[Ag(C2H7NO)(H2O)]+ (solvent: water), distorted T-shaped, singlet, ligand bound by 1 alcohol OH and 1 amine N, protonated at coordinated alcohol O; ligand, in any protonation state: ethanolamine / B3LYP-D4/C-PCM with no outer waters / Ag–N coordination bond length for the ligand's amine group: 2.171 Å / bond length from Ag to the ligand's alcohol OH: 2.736 Å / r(Ag–O_water): 2.201 Å